Calculated properties

Q: What does r2SCAN on r2SCAN+rVV10 geometries give for the reaction La-O + H2 → La-H + H-O of one molecule with one La-O bond in La2Si2O7 glass (one 2.36 Å bond screened for low saddle-point and product energies, nearest neighbours 7 O for the attacked La and 3 La for the leaving O, whose remaining bonds lie 109° and 110° from this one) (remark: not checked against measurements; a learned potential made the glass; the search is unsure in glasses with a metal)?
A: The reactant complex energy with respect to the isolated molecule and the empty glass is 0.14 eV.

Q: What does r2SCAN+rVV10 give for the reaction Y-O + NH3 → Y-NH2 + H-O of one molecule with one Y-O bond in amorphous Y2O3 (at one 2.21 Å bond picked as typical, with the attacked Y bonded to 6 O, and the leaving O to 4 Y at angles of 94°, 106° and 132° to the bond) (remark: not checked against measurements; a learned potential made the glass; other bonds change too; the search is unsure in glasses with a metal; includes a lasting rearrangement of the glass)?
A: The reactant complex energy with respect to the isolated molecule and the empty glass is 0.82 eV.